Simulation summary

| Compound | System | Functional | Remark | ΔγGB (specific resistance change from the clean GB) [fΩ m²] | Areal resistance [fΩ m²] | Mean electron reflectance with the (3 -4 0) grain as the incident side [%] | Mean electron reflectance with the (2 -11 10) grain as the incident side [%] | Ballistic Landauer conductance per unit area [×10¹⁵ S/m²] |
|---|---|---|---|---|---|---|---|---|
| solute hydrogen at the asymmetric Σ75 (3 -4 0)/(2 -11 10) interface between two body-centred cubic molybdenum grains misoriented by 52.2° | most stable arrangement found, 5.37 solute atoms per nm² | LAK + Landauer transport | the same calculation in r2SCAN missed its lab check on pure metals' clean boundaries; a lower structure may exist | 0.079 | 1.08 | 55.4 | 54.7 | 0.5108 |